SiO2(101) (α-cristobalite, 4.9 single silanols/nm²), band of the bend of OH bonded to Si (mixed with the Si-O stretch of OH bonded to Si; motion of the slab's own bonds; the lower in wavenumber of 2 such; one mode per cell) at the reacting site after the step O-SiMe3* + Sn(NMe2)4 → O-Sn(NMe2)3* + SiMe3(NMe2) (earlier: SiMe3(NMe2) binds at O-H and loses NMe2 as HNMe2), in-plane cell area of 1.6 nm²; rev-vdW-DF2 (remark: such values missed their lab check in r2SCAN+rVV10; the product may have lower forms); ω_harm 969 cm^-1
gas-phase ion-pair formation e⁻ + Pt(CO)3(CNMe) → Pt(CO)2(CNMe)⁻ + CO⁺ + e⁻, CNMe: methyl isocyanide; r2SCAN-D4//ωB97X-D3(BJ) (remark: not checked against measurements); thermochemical reaction threshold ΔE(0 K) 13.53 eV
aqueous cleavage of the Si-Si bond of SiH2-Si on an edge of a ten-atom cage cut from silicon and capped with H, as on a (100) face (a cluster model of silicon) by acid hydrolysis with H3O⁺, 1 M etchant, +3 explicit H2O, direct reaction, no adduct formed; ωB97M-V/C-PCM//B3LYP-D4 (remark: this method missed its lab check; the change with temperature is unreliable; probably too high, as the hydronium must stay beside the bond); log10 of the per-bond transition state theory rate in s⁻¹ at 80 °C in 1 M etchant -16.9; log10 of the per-bond transition state theory rate in s⁻¹ at 160 °C in 1 M etchant -13.2
HCl adsorbed on Si-terminated NiSi2(111) precovered with 7.8 H per nm², 1.15 nm² cell; rev-vdW-DF2; net adsorbate charge (Bader partitioning of the electron density) -0.03 e; adsorption-induced work function shift Δφ 0.32 eV; highest unscaled harmonic adsorbate frequency ω_max 2700 cm^-1
KNbO3 perovskite, (111)-oriented film under -2% biaxial strain, space group R3m, pseudocubic setting with a ≤ b ≤ c; LDA (remark: the same calculation in r2SCAN+rVV10 missed its lab check; the cell is polar, so this may be a frozen ferroelectric's response; r2SCAN+rVV10 missed a lab check of how strain shifts anatase's soft mode); soft TO mode frequency for E ∥ a 140 cm^-1; soft-mode frequency ω_s in the b direction 140 cm^-1; ω_soft (E ∥ c) 140 cm^-1; fraction of the a-axis ionic permittivity due to the soft mode 0.69; relative contribution of the soft mode to the lattice dielectric constant along b 0.69; proportion of the ionic dielectric response along c arising from the soft phonon 0.69
hydrogen interstitial defect in amorphous In-Hf-Zn oxide of metal composition In:Hf:Zn = 3:1:2, simulation cell of 145 atoms, sample ID 1; HSE06 + transition-state theory with r2SCAN prefactors (remark: a learned potential made the glass; the activation energy is too high, to judge by measurements on In-Ga-Zn oxides); activation energy of diffusion for the defect in the +1 charge state, 100–400 °C 1.11 eV; log10 of the diffusion prefactor in cm²/s (charge +1, 100 to 400 °C) -1.9
Al/Nb co-substituted Pca2₁ HfO2 (Al on 6.25% of cation sites, Nb on 6.25% of cation sites), (001) layer under equibiaxial strain of 0%, one Hf28Al2Nb2O64 special quasi-random cell, domain-wall-free polarization reversal through the tetragonal phase; LDA (remark: the same calculation in r2SCAN+rVV10 missed its lab check; the tetragonal structure is distorted; real films switch at far lower fields); intrinsic E_c from the steepest slope of the path (forward) 14.9 MV/cm; backward intrinsic coercive field (maximum-slope estimate from the switching path) 15.6 MV/cm
gas-phase dissociation CoCp(chd)⁻ → Co(chd) + Cp⁻, chd: 1,3-cyclohexadiene; ωB97M-V//ωB97X-D3(BJ) (remark: not checked against measurements; the double hybrid and the other functionals disagree; spin-contaminated; a ground state's spin is unsure); dissociation energy (T = 0 K) 2.52 eV
HfO2 (Pca21), Y on Hf's site next to a vacancy of O, in its lowest form at each charge; HSE06 (remark: the supercell may bias an open shell's anisotropy; its two charges lie on unlike sites or axes; not checked against measurements); ε(0/-1) − E_VBM at ΔV/V = -1.5% (hydrostatic) 4.443 eV; ε(0/-1) − E_VBM at ΔV/V = +1.5% (hydrostatic) 4.415 eV; defect level E(0/-1) − E_v, (001) biaxial strain of -2% 4.494 eV; defect level E(0/-1) − E_v, (001) biaxial strain of +2% 4.340 eV; ε(0/-1) − E_VBM under [100] uniaxial stress at -1% strain 4.415 eV; ε(0/-1) − E_VBM under [100] uniaxial stress at +1% strain 4.441 eV
H2O2* dissociation to OOH* + H* on O/Mo(110) with 10.7 O atoms/nm², in-plane cell area 1.12 nm²; RPBE//rev-vdW-DF2 (remark: an adsorbed state may be short-lived; the layer has a lower arrangement that the search missed; only an estimate, as no saddle converged); E_a from the adsorbed reactant 1.05 eV
gaseous Ti(SiHClF)F3; ωB97X-D3(BJ); total dipole moment 1.19 D
3R-moly disulfide (R3m, no. 160), Pt-on-Mo substitution, dopant-favourable growth limit, (Δμ_Pt, Δμ_Mo) = (-1.33, -2.97) eV with respect to the elements; r2SCAN+rVV10 with HSE06 band edges (remark: the defect may not keep this charge in a larger cell; not checked against measurements); formation energy at the VBM for charge state +2 3.49 eV